Computed values

[HSE06 on r2SCAN geometries] amorphous In-Ga-Zn oxide (In:Ga:Zn = 3:1:1), In atom (with a share of the trapped electrons; neighbours O at 2.14, 2.15, 2.18 and 2.32 Å; nearest metal Ga at 2.59 Å; 2.27 Å from the defect) at an O vacancy holding one H (charge -1; as H on metal; the missing O was bonded to 2 In, 1 Ga and 1 Zn; nearest metals Zn at 2.0 Å, Ga at 2.1 Å, In at 2.3 Å, In at 2.5 Å and In at 3.2 Å) (remark: such values missed their lab check, which had only other elements; a learned potential made the glass; it may ionize in a larger cell; metals trap two of the electrons, and in HSE06 such forms are almost never as stable as charge +1): quadrupole coupling C_Q of ¹¹⁵In = 374 MHz, field-gradient asymmetry η = 0.78
[hybrid DFT (HSE06)] θ-Al2O3 (space group C2/m), Hf-vacancy pair (Hf_{Al}–V_{Al}), charge +1, spin 3/2, on the Al site with 4 O at a mean 1.77 Å and the Al site with 4 O at a mean 1.77 Å, about Cs symmetry, nucleus: O with 1 Al at 1.81 Å and 1 Hf at 1.98 Å, 2.92 Å from the atom with the most spin (remark: the ground state is unsure): principal ¹⁷O hyperfine value (smallest in size) = 13.8 MHz, principal ¹⁷O hyperfine value (middle in size) = 15.2 MHz, principal ¹⁷O hyperfine value (largest in size) = -96.5 MHz, core-polarization part of the isotropic ¹⁷O hyperfine coupling = 31.2 MHz
[rev-vdW-DF2 on r2SCAN+rVV10 geometries] isolated Ta atom on suspended defect-free single-layer h-BN, strained 4% biaxially in tension (remark: the same calculation in r2SCAN+rVV10 missed its lab check): binding energy (at its deepest site, against the free atom, positive if bound) = 0.99 eV, energy relative to the free atom (at the transition state for passing through) = 1.83 eV
[hybrid DFT (HSE06)] ordered Hf0.5Zr0.5O2 (space group Pc), F-Y pair (F_{O}–Y_{Hf}), ordered alloy, ground-state structure in each charge state (remark: its two charges lie on unlike sites or axes; not checked against measurements): transition level above valence band (0/-2) = 5.38 eV, pressure coefficient of the transition level's height above the valence band (0/-2) = 15 meV/GPa, pressure coefficient of the transition level's depth below the conduction band (0/-2) = -4 meV/GPa